DFT-r2SCAN gives Li2SnSe3 (space group Cc, monoclinic) a formation enthalpy of -0.96 eV/atom.
DFT-r2SCAN predicts that Nd3AlGe3 (space group Imm2) has a volume of 24.2 Å³/atom.
DFT-HSE06 predicts that RbGe3As3 (space group Pnma, orthorhombic) has a calculated smallest direct gap of 1.52 eV.
r2SCAN+rVV10 gives La4Te7 (space group P-42m) a theoretical density of 6.52 g/cc, an energy above the lowest-energy combination of other phases of 19 meV/atom, an E_coh of 4.87 eV/atom and an electronic DOS g(EF) of 0.14 per eV per atom.